Calculated properties

CaMgGa3 in I-4m2, No. 119; MS2; formation energy per atom: -0.38 eV per atom
Mo3S4SeTe in Cm, No. 8, at 2 GPa; HSE06+D3(BJ); theoretical band gap: 1.20 eV
Ca2AlSi in Amm2, No. 38; DFT-HSE06; average DOS within approximately ±0.2 eV of the Fermi level: 0.235 states/eV per atom; average Fermi velocity: 5.564 10⁵ m/s
Nb2Zn in P4/nmm, No. 129; DFT-PBEsol; cell volume per atom: 16.6 Å3/atom
L12 CrNi3, uniaxial [001] strain of -2%; AM05+SOC; average DOS within approximately ±0.2 eV of the Fermi level: 1.189 states/eV per atom; largest on-site spin moment: 2.119 μ_B; magnitude of the largest atomic orbital magnetic moment: 0.013 μ_B
L12 TiCo3 in Pm-3m, No. 221, ε_biax = -0.75% in the (001) plane; AM05+SOC; average DOS within approximately ±0.2 eV of the Fermi level: 1.234 states/eV per atom; largest on-site spin moment: 1.075 μ_B; magnitude of the largest atomic orbital magnetic moment: 0.060 μ_B
LiVO3 in Cm, No. 8; PET-OMAD-S (machine-learned potential); lowest optical phonon frequency at Γ (imaginary shown as negative): 54.81 cm-1
ScGeO in P4/nmm, No. 129; DFT-PBEsol; formation energy per atom: -2.00 eV per atom
La2Mn2O3Te2 in I4/mmm, No. 139, ε_biax = -0.8% in the (100) plane; DFT-PBEsol (remark: without LO-TO splitting); highest optical phonon frequency at Γ: 427 cm-1
CuPt-type PtAg; HISS; cell volume per atom: 16.0 Å3/atom
LiZn2GaS4 in I-42m, No. 121, at 5 GPa; r²SCAN0; theoretical minimum direct energy gap: 5.140 eV
Fr2NaScBr2Cl4 in I4/mmm, No. 139, at the lattice parameters of Fr2AgScBr2Cl4; DFT-r2SCAN; lowest optical phonon frequency at Γ (imaginary shown as negative): 30.48 cm-1; average high-frequency dielectric constant: 2.997; mean long-wavelength refractive index: 1.731; linear birefringence (e-ray index minus o-ray index): 0.018
BeCd4SSe4 in Imm2, No. 44; DFT-PBEsol (remark: doubtful); average high-frequency dielectric constant: 7.403; direction-averaged lattice contribution to the thermal conductivity at 300 K: 3.420 W m⁻¹ K⁻¹; orientation-averaged phonon thermal conductivity at 300 K for isotopically pure material: 3.473 W m⁻¹ K⁻¹; mean long-wavelength refractive index: 2.721
Ca3Nb2O8 in C2/m, No. 12; PET-OMat-S+D3(BJ) (machine-learned potential) (remark: without LO-TO splitting); highest optical phonon frequency at Γ: 871 cm-1
RbMgSbCl6 in P312, No. 149; r²SCAN+rVV10; theoretical band gap: 3.76 eV
CdAc2O4 in I4/mmm, No. 139; N12 (remark: doubtful); me*: 0.55 m_e